r²SCAN + spin-orbit coupling + Boltzmann transport with a constant mean free path predicts that Sc3OsC4 (space group Immm) (r2SCAN structure, axes a < b < c) (remark: not checked against measurements) has a transverse orbital magnetoresistance Δρ/ρ (averaged over three axes, with field times mean free path at 100 T nm) of 0.70 %, a transverse orbital magnetoresistance Δρ/ρ (averaged over three axes, with field times mean free path at 1000 T nm) of 35 %, a longitudinal orbital magnetoresistance Δρ/ρ (averaged over three axes, with field times mean free path at 100 T nm) of 0.26 % and a longitudinal orbital magnetoresistance Δρ/ρ (averaged over three axes, with field times mean free path at 1000 T nm) of 7.4 %.

HSE06 + Boltzmann transport with a constant mean free path predicts that Pt3Tl2 (space group P6_3/mmc) (after r2SCAN structural relaxation) (remark: not checked against measurements) has a transverse orbital magnetoresistance Δρ/ρ (averaged over three axes, with field times mean free path at 100 T nm) of 2.5 %, a transverse orbital magnetoresistance Δρ/ρ (averaged over three axes, with field times mean free path at 1000 T nm) of 94 %, a longitudinal orbital magnetoresistance Δρ/ρ (averaged over three axes, with field times mean free path at 100 T nm) of 0.49 % and a longitudinal orbital magnetoresistance Δρ/ρ (averaged over three axes, with field times mean free path at 1000 T nm) of 8.5 %.

PBEsol + Boltzmann transport with a constant mean free path predicts that L12 ZrPt3 (after r2SCAN structural relaxation) (remark: not checked against measurements) has a transverse orbital magnetoresistance Δρ/ρ (averaged over three axes, with field times mean free path at 100 T nm) of 1.2 %, a transverse orbital magnetoresistance Δρ/ρ (averaged over three axes, with field times mean free path at 1000 T nm) of 71 %, a longitudinal orbital magnetoresistance Δρ/ρ (averaged over three axes, with field times mean free path at 100 T nm) of 0.062 % and a longitudinal orbital magnetoresistance Δρ/ρ (averaged over three axes, with field times mean free path at 1000 T nm) of 0.72 %.

HSE06 + Boltzmann transport with a constant mean free path predicts that low-temperature Ni3Sn2 (crystal structure from r2SCAN, cell edges b, a, c in order of increasing length) (remark: not checked against measurements) has a transverse orbital magnetoresistance Δρ/ρ (averaged over three axes, with field times mean free path at 100 T nm) of 4.6 %, a transverse orbital magnetoresistance Δρ/ρ (averaged over three axes, with field times mean free path at 1000 T nm) of 90 %, a longitudinal orbital magnetoresistance Δρ/ρ (averaged over three axes, with field times mean free path at 100 T nm) of 2.6 % and a longitudinal orbital magnetoresistance Δρ/ρ (averaged over three axes, with field times mean free path at 1000 T nm) of 37 %.

LAK + Boltzmann transport with a constant mean free path gives Fe2P-type Ni2P (after r2SCAN structural relaxation) (remark: not checked against measurements) a transverse orbital magnetoresistance Δρ/ρ (averaged over three axes, with field times mean free path at 100 T nm) of 1.7 %, a transverse orbital magnetoresistance Δρ/ρ (averaged over three axes, with field times mean free path at 1000 T nm) of 47 %, a longitudinal orbital magnetoresistance Δρ/ρ (averaged over three axes, with field times mean free path at 100 T nm) of 0.84 % and a longitudinal orbital magnetoresistance Δρ/ρ (averaged over three axes, with field times mean free path at 1000 T nm) of 20 %.

PBEsol + Boltzmann transport with a constant mean free path predicts that MgNi6Ge6 (space group P6/mmm) (after r2SCAN structural relaxation) (remark: not checked against measurements) has a transverse orbital magnetoresistance Δρ/ρ (averaged over three axes, with field times mean free path at 100 T nm) of 3.1 %, a transverse orbital magnetoresistance Δρ/ρ (averaged over three axes, with field times mean free path at 1000 T nm) of 73 %, a longitudinal orbital magnetoresistance Δρ/ρ (averaged over three axes, with field times mean free path at 100 T nm) of 1.6 % and a longitudinal orbital magnetoresistance Δρ/ρ (averaged over three axes, with field times mean free path at 1000 T nm) of 26 %.

LAK + Boltzmann transport with a constant mean free path predicts that NaCl-type LuS (after r2SCAN structural relaxation) (remark: not checked against measurements) has a transverse orbital magnetoresistance Δρ/ρ (averaged over three axes, with field times mean free path at 100 T nm) of 0.54 %, a transverse orbital magnetoresistance Δρ/ρ (averaged over three axes, with field times mean free path at 1000 T nm) of 10 %, a longitudinal orbital magnetoresistance Δρ/ρ (averaged over three axes, with field times mean free path at 100 T nm) of 0.26 % and a longitudinal orbital magnetoresistance Δρ/ρ (averaged over three axes, with field times mean free path at 1000 T nm) of 2.3 %.

r²SCAN + Boltzmann transport with a constant mean free path gives Tl2PdSe2 (space group Pbam) (r2SCAN-relaxed structure, c < a < b) (remark: not checked against measurements; without dispersion, so weakly bound layers or chains may lie too far apart; its Fermi surface is small, so slight doping could change this greatly; it has a gap, or nearly one, in some functional, so may be no metal) a transverse orbital magnetoresistance Δρ/ρ (averaged over three axes, with field times mean free path at 100 T nm) of 4.7 %, a transverse orbital magnetoresistance Δρ/ρ (averaged over three axes, with field times mean free path at 1000 T nm) of 270 %, a longitudinal orbital magnetoresistance Δρ/ρ (averaged over three axes, with field times mean free path at 100 T nm) of 0.22 % and a longitudinal orbital magnetoresistance Δρ/ρ (averaged over three axes, with field times mean free path at 1000 T nm) of 1.8 %.

PBEsol + Boltzmann transport with a constant mean free path predicts that ScNiGe (space group Pnma) (crystal structure from r2SCAN, cell edges b, a, c in order of increasing length) (remark: not checked against measurements) has a transverse orbital magnetoresistance Δρ/ρ (averaged over three axes, with field times mean free path at 100 T nm) of 1.8 %, a transverse orbital magnetoresistance Δρ/ρ (averaged over three axes, with field times mean free path at 1000 T nm) of 38 %, a longitudinal orbital magnetoresistance Δρ/ρ (averaged over three axes, with field times mean free path at 100 T nm) of 1.0 % and a longitudinal orbital magnetoresistance Δρ/ρ (averaged over three axes, with field times mean free path at 1000 T nm) of 20 %.

LAK + Boltzmann transport with a constant mean free path predicts that BaPb (space group Cmcm) (r2SCAN structure, axes c < a < b) (remark: not checked against measurements) has a transverse orbital magnetoresistance Δρ/ρ (averaged over three axes, with field times mean free path at 100 T nm) of 1.5 %, a transverse orbital magnetoresistance Δρ/ρ (averaged over three axes, with field times mean free path at 1000 T nm) of 91 %, a longitudinal orbital magnetoresistance Δρ/ρ (averaged over three axes, with field times mean free path at 100 T nm) of 0.37 % and a longitudinal orbital magnetoresistance Δρ/ρ (averaged over three axes, with field times mean free path at 1000 T nm) of 8.2 %.

LAK + Boltzmann transport with a constant mean free path predicts that Sc5Ge3 (space group P6_3/mcm) (after r2SCAN structural relaxation) (remark: not checked against measurements) has a transverse orbital magnetoresistance Δρ/ρ (averaged over three axes, with field times mean free path at 100 T nm) of 2.1 %, a transverse orbital magnetoresistance Δρ/ρ (averaged over three axes, with field times mean free path at 1000 T nm) of 47 %, a longitudinal orbital magnetoresistance Δρ/ρ (averaged over three axes, with field times mean free path at 100 T nm) of 0.73 % and a longitudinal orbital magnetoresistance Δρ/ρ (averaged over three axes, with field times mean free path at 1000 T nm) of 14 %.

HSE06 + Boltzmann transport with a constant mean free path predicts that HfPtSi (space group Pnma) (crystal structure from r2SCAN, cell edges b, a, c in order of increasing length) (remark: not checked against measurements; its Fermi surface is small, so slight doping could change this greatly) has a transverse orbital magnetoresistance Δρ/ρ (averaged over three axes, with field times mean free path at 100 T nm) of 6.5 %, a transverse orbital magnetoresistance Δρ/ρ (averaged over three axes, with field times mean free path at 1000 T nm) of 200 %, a longitudinal orbital magnetoresistance Δρ/ρ (averaged over three axes, with field times mean free path at 100 T nm) of 1.4 % and a longitudinal orbital magnetoresistance Δρ/ρ (averaged over three axes, with field times mean free path at 1000 T nm) of 16 %.

r²SCAN + Boltzmann transport with a constant mean free path gives β-LiAl (space group Fd-3m) (r2SCAN structure) (remark: not checked against measurements) a transverse orbital magnetoresistance Δρ/ρ (averaged over three axes, with field times mean free path at 100 T nm) of 4.2 %, a transverse orbital magnetoresistance Δρ/ρ (averaged over three axes, with field times mean free path at 1000 T nm) of 140 %, a longitudinal orbital magnetoresistance Δρ/ρ (averaged over three axes, with field times mean free path at 100 T nm) of 2.0 % and a longitudinal orbital magnetoresistance Δρ/ρ (averaged over three axes, with field times mean free path at 1000 T nm) of 42 %.

r²SCAN + spin-orbit coupling + Boltzmann transport with a constant mean free path predicts that LuNiSi2 (space group Cmcm) (r2SCAN structure, axes a < c < b) (remark: not checked against measurements) has a transverse orbital magnetoresistance Δρ/ρ (averaged over three axes, with field times mean free path at 100 T nm) of 1.8 %, a transverse orbital magnetoresistance Δρ/ρ (averaged over three axes, with field times mean free path at 1000 T nm) of 45 %, a longitudinal orbital magnetoresistance Δρ/ρ (averaged over three axes, with field times mean free path at 100 T nm) of 0.75 % and a longitudinal orbital magnetoresistance Δρ/ρ (averaged over three axes, with field times mean free path at 1000 T nm) of 16 %.

LAK + Boltzmann transport with a constant mean free path gives LiAg2Al (space group Fm-3m) (after r2SCAN structural relaxation) (remark: not checked against measurements) a transverse orbital magnetoresistance Δρ/ρ (averaged over three axes, with field times mean free path at 100 T nm) of 0.56 %, a transverse orbital magnetoresistance Δρ/ρ (averaged over three axes, with field times mean free path at 1000 T nm) of 18 %, a longitudinal orbital magnetoresistance Δρ/ρ (averaged over three axes, with field times mean free path at 100 T nm) of 0.20 % and a longitudinal orbital magnetoresistance Δρ/ρ (averaged over three axes, with field times mean free path at 1000 T nm) of 7.9 %.

r²SCAN + spin-orbit coupling + Boltzmann transport with a constant mean free path predicts that Lu8Te (space group P-62m) (after r2SCAN structural relaxation) (remark: not checked against measurements) has a transverse orbital magnetoresistance Δρ/ρ (averaged over three axes, with field times mean free path at 100 T nm) of 1.8 %, a transverse orbital magnetoresistance Δρ/ρ (averaged over three axes, with field times mean free path at 1000 T nm) of 61 %, a longitudinal orbital magnetoresistance Δρ/ρ (averaged over three axes, with field times mean free path at 100 T nm) of 0.75 % and a longitudinal orbital magnetoresistance Δρ/ρ (averaged over three axes, with field times mean free path at 1000 T nm) of 20 %.

r²SCAN + spin-orbit coupling + Boltzmann transport with a constant mean free path predicts that ZrAu4 (space group Pnma) (r2SCAN structure, axes b < a < c) (remark: not checked against measurements) has a transverse orbital magnetoresistance Δρ/ρ (averaged over three axes, with field times mean free path at 100 T nm) of 2.6 %, a transverse orbital magnetoresistance Δρ/ρ (averaged over three axes, with field times mean free path at 1000 T nm) of 70 %, a longitudinal orbital magnetoresistance Δρ/ρ (averaged over three axes, with field times mean free path at 100 T nm) of 0.93 % and a longitudinal orbital magnetoresistance Δρ/ρ (averaged over three axes, with field times mean free path at 1000 T nm) of 14 %.

PBEsol + Boltzmann transport with a constant mean free path gives Zr3O (space group R32) (after r2SCAN structural relaxation) (remark: not checked against measurements) a transverse orbital magnetoresistance Δρ/ρ (averaged over three axes, with field times mean free path at 100 T nm) of 3.8 %, a transverse orbital magnetoresistance Δρ/ρ (averaged over three axes, with field times mean free path at 1000 T nm) of 88 %, a longitudinal orbital magnetoresistance Δρ/ρ (averaged over three axes, with field times mean free path at 100 T nm) of 1.5 % and a longitudinal orbital magnetoresistance Δρ/ρ (averaged over three axes, with field times mean free path at 1000 T nm) of 23 %.

r²SCAN + Boltzmann transport with a constant mean free path predicts that Hf2Ga (space group I4/mcm) (after r2SCAN structural relaxation) (remark: not checked against measurements) has a transverse orbital magnetoresistance Δρ/ρ (averaged over three axes, with field times mean free path at 100 T nm) of 2.0 %, a transverse orbital magnetoresistance Δρ/ρ (averaged over three axes, with field times mean free path at 1000 T nm) of 39 %, a longitudinal orbital magnetoresistance Δρ/ρ (averaged over three axes, with field times mean free path at 100 T nm) of 0.96 % and a longitudinal orbital magnetoresistance Δρ/ρ (averaged over three axes, with field times mean free path at 1000 T nm) of 17 %.

LAK + Boltzmann transport with a constant mean free path gives Ba2Pd5Ge4 (space group Cmce) (r2SCAN-relaxed structure, c < a < b) (remark: not checked against measurements) a transverse orbital magnetoresistance Δρ/ρ (averaged over three axes, with field times mean free path at 100 T nm) of 3.9 %, a transverse orbital magnetoresistance Δρ/ρ (averaged over three axes, with field times mean free path at 1000 T nm) of 72 %, a longitudinal orbital magnetoresistance Δρ/ρ (averaged over three axes, with field times mean free path at 100 T nm) of 1.5 % and a longitudinal orbital magnetoresistance Δρ/ρ (averaged over three axes, with field times mean free path at 1000 T nm) of 20 %.

r²SCAN + spin-orbit coupling + Boltzmann transport with a constant mean free path predicts that LaAlGe (space group I4_1md) (after r2SCAN structural relaxation) (remark: not checked against measurements) has a transverse orbital magnetoresistance Δρ/ρ (averaged over three axes, with field times mean free path at 100 T nm) of 10 %, a transverse orbital magnetoresistance Δρ/ρ (averaged over three axes, with field times mean free path at 1000 T nm) of 290 %, a longitudinal orbital magnetoresistance Δρ/ρ (averaged over three axes, with field times mean free path at 100 T nm) of 2.2 % and a longitudinal orbital magnetoresistance Δρ/ρ (averaged over three axes, with field times mean free path at 1000 T nm) of 23 %.

HSE06 + Boltzmann transport with a constant mean free path predicts that SrCu2Si2 (space group I4/mmm) (after r2SCAN structural relaxation) (remark: not checked against measurements) has a transverse orbital magnetoresistance Δρ/ρ (averaged over three axes, with field times mean free path at 100 T nm) of 0.46 %, a transverse orbital magnetoresistance Δρ/ρ (averaged over three axes, with field times mean free path at 1000 T nm) of 19 %, a longitudinal orbital magnetoresistance Δρ/ρ (averaged over three axes, with field times mean free path at 100 T nm) of 0.18 % and a longitudinal orbital magnetoresistance Δρ/ρ (averaged over three axes, with field times mean free path at 1000 T nm) of 8.4 %.

LAK + Boltzmann transport with a constant mean free path predicts that Y3Zn11 (space group Immm) (structure optimized with r2SCAN, axes chosen so that c > b > a) (remark: not checked against measurements) has a transverse orbital magnetoresistance Δρ/ρ (averaged over three axes, with field times mean free path at 100 T nm) of 3.4 %, a transverse orbital magnetoresistance Δρ/ρ (averaged over three axes, with field times mean free path at 1000 T nm) of 78 %, a longitudinal orbital magnetoresistance Δρ/ρ (averaged over three axes, with field times mean free path at 100 T nm) of 1.4 % and a longitudinal orbital magnetoresistance Δρ/ρ (averaged over three axes, with field times mean free path at 1000 T nm) of 26 %.

PBEsol + Boltzmann transport with a constant mean free path predicts that Y2Zn17 (space group R-3m) (r2SCAN structure) (remark: not checked against measurements) has a transverse orbital magnetoresistance Δρ/ρ (averaged over three axes, with field times mean free path at 100 T nm) of 4.5 %, a transverse orbital magnetoresistance Δρ/ρ (averaged over three axes, with field times mean free path at 1000 T nm) of 98 %, a longitudinal orbital magnetoresistance Δρ/ρ (averaged over three axes, with field times mean free path at 100 T nm) of 2.5 % and a longitudinal orbital magnetoresistance Δρ/ρ (averaged over three axes, with field times mean free path at 1000 T nm) of 30 %.

PBEsol + Boltzmann transport with a constant mean free path gives Mg4Rh7As6 (space group Im-3m) (after r2SCAN structural relaxation) (remark: not checked against measurements) a transverse orbital magnetoresistance Δρ/ρ (averaged over three axes, with field times mean free path at 100 T nm) of 3.5 %, a transverse orbital magnetoresistance Δρ/ρ (averaged over three axes, with field times mean free path at 1000 T nm) of 65 %, a longitudinal orbital magnetoresistance Δρ/ρ (averaged over three axes, with field times mean free path at 100 T nm) of 1.4 % and a longitudinal orbital magnetoresistance Δρ/ρ (averaged over three axes, with field times mean free path at 1000 T nm) of 22 %.

r²SCAN + Boltzmann transport with a constant mean free path predicts that Cu2ScAl (space group Fm-3m) (r2SCAN structure) (remark: not checked against measurements) has a transverse orbital magnetoresistance Δρ/ρ (averaged over three axes, with field times mean free path at 100 T nm) of 0.68 %, a transverse orbital magnetoresistance Δρ/ρ (averaged over three axes, with field times mean free path at 1000 T nm) of 38 %, a longitudinal orbital magnetoresistance Δρ/ρ (averaged over three axes, with field times mean free path at 100 T nm) of 0.21 % and a longitudinal orbital magnetoresistance Δρ/ρ (averaged over three axes, with field times mean free path at 1000 T nm) of 4.3 %.

LAK + Boltzmann transport with a constant mean free path predicts that ScGe2 (space group Cmcm) (r2SCAN structure, axes c < a < b) (remark: not checked against measurements) has a transverse orbital magnetoresistance Δρ/ρ (averaged over three axes, with field times mean free path at 100 T nm) of 1.7 %, a transverse orbital magnetoresistance Δρ/ρ (averaged over three axes, with field times mean free path at 1000 T nm) of 38 %, a longitudinal orbital magnetoresistance Δρ/ρ (averaged over three axes, with field times mean free path at 100 T nm) of 0.81 % and a longitudinal orbital magnetoresistance Δρ/ρ (averaged over three axes, with field times mean free path at 1000 T nm) of 17 %.

LAK + Boltzmann transport with a constant mean free path predicts that Ca6Ag16N (space group Im-3m) (after r2SCAN structural relaxation) (remark: not checked against measurements) has a transverse orbital magnetoresistance Δρ/ρ (averaged over three axes, with field times mean free path at 100 T nm) of 11 %, a transverse orbital magnetoresistance Δρ/ρ (averaged over three axes, with field times mean free path at 1000 T nm) of 130 %, a longitudinal orbital magnetoresistance Δρ/ρ (averaged over three axes, with field times mean free path at 100 T nm) of 7.2 % and a longitudinal orbital magnetoresistance Δρ/ρ (averaged over three axes, with field times mean free path at 1000 T nm) of 61 %.

PBEsol + Boltzmann transport with a constant mean free path predicts that Pt5AgP (space group P4/mmm) (after r2SCAN structural relaxation) (remark: not checked against measurements; the lattice has imaginary phonons at 295 K in one or more functionals) has a transverse orbital magnetoresistance Δρ/ρ (averaged over three axes, with field times mean free path at 100 T nm) of 2.5 %, a transverse orbital magnetoresistance Δρ/ρ (averaged over three axes, with field times mean free path at 1000 T nm) of 59 %, a longitudinal orbital magnetoresistance Δρ/ρ (averaged over three axes, with field times mean free path at 100 T nm) of 0.86 % and a longitudinal orbital magnetoresistance Δρ/ρ (averaged over three axes, with field times mean free path at 1000 T nm) of 19 %.

HSE06 + Boltzmann transport with a constant mean free path gives CaAuIn2 (space group Cmcm) (r2SCAN cell and atomic positions, with b > c > a) (remark: not checked against measurements) a transverse orbital magnetoresistance Δρ/ρ (averaged over three axes, with field times mean free path at 100 T nm) of 1.8 %, a transverse orbital magnetoresistance Δρ/ρ (averaged over three axes, with field times mean free path at 1000 T nm) of 36 %, a longitudinal orbital magnetoresistance Δρ/ρ (averaged over three axes, with field times mean free path at 100 T nm) of 0.69 % and a longitudinal orbital magnetoresistance Δρ/ρ (averaged over three axes, with field times mean free path at 1000 T nm) of 14 %.

PBEsol + Boltzmann transport with a constant mean free path predicts that Ca2Ir2Si (space group C2/c) (structure optimized with r2SCAN, axes chosen so that a > c > b) (remark: not checked against measurements) has a transverse orbital magnetoresistance Δρ/ρ (averaged over three axes, with field times mean free path at 100 T nm) of 1.7 %, a transverse orbital magnetoresistance Δρ/ρ (averaged over three axes, with field times mean free path at 1000 T nm) of 47 %, a longitudinal orbital magnetoresistance Δρ/ρ (averaged over three axes, with field times mean free path at 100 T nm) of 0.92 % and a longitudinal orbital magnetoresistance Δρ/ρ (averaged over three axes, with field times mean free path at 1000 T nm) of 25 %.

PBEsol + Boltzmann transport with a constant mean free path predicts that LaPtGa (space group Pnma) (r2SCAN structure, axes b < a < c) (remark: not checked against measurements) has a transverse orbital magnetoresistance Δρ/ρ (averaged over three axes, with field times mean free path at 100 T nm) of 3.3 %, a transverse orbital magnetoresistance Δρ/ρ (averaged over three axes, with field times mean free path at 1000 T nm) of 70 %, a longitudinal orbital magnetoresistance Δρ/ρ (averaged over three axes, with field times mean free path at 100 T nm) of 1.8 % and a longitudinal orbital magnetoresistance Δρ/ρ (averaged over three axes, with field times mean free path at 1000 T nm) of 29 %.